Computed values

[DFT (PBEsol)] CrB-type YbSi (space group Cmcm), (001) surface, 3.8 Å film: mean distance to the nearest neighbour = 2.655 Å, distance between the film's outermost nuclei = 2.089 Å, shortest distance between two atoms = 2.321 Å
[DFT (PBE)] hafnium titanate (HfTiO4) (space group I41/amd), (110) slab, 9.6 Å film: mean distance to the nearest neighbour = 1.870 Å, distance between the film's outermost nuclei = 9.173 Å, shortest distance between two atoms = 1.796 Å
[DFT (PBE)] FeB-type titanium monosilicide, (010) slab, 5.5 Å film: mean distance to the nearest neighbour = 2.451 Å, distance between the film's outermost nuclei = 3.896 Å, shortest distance between two atoms = 2.377 Å
[DFT (PBE)] manganese phosphide (MnP), (001)-cut slab, about 9 Å thick, with As for the outermost P: mean distance to the nearest neighbour = 2.301 Å, height between the outermost atoms = 8.478 Å, distance from a replaced site to the nearest atom of the rest of the film = 2.458 Å
[DFT (PBEsol)] Mg10CdPb (space group P-62m), (10-10) slab, 9.5 Å film: mean distance to the nearest neighbour = 2.970 Å, distance between the film's outermost nuclei = 8.620 Å, shortest distance between two atoms = 2.831 Å
[DFT (PBE)] TaNbAsP (space group Imm2), (010) slab, 6.8 Å film: mean distance to the nearest neighbour = 2.522 Å, distance between the film's outermost nuclei = 5.644 Å, shortest distance between two atoms = 2.475 Å
[DFT (PBEsol)] VMo2GeSi5 (space group Cm), (010) surface, 6.8 Å film: mean distance to the nearest neighbour = 2.541 Å, distance between the film's outermost nuclei = 4.860 Å, shortest distance between two atoms = 2.491 Å
[DFT (PBE)] FeAl (space group Pm-3m), (110) surface, 4.1 Å film: mean distance to the nearest neighbour = 2.571 Å, distance between the film's outermost nuclei = 2.793 Å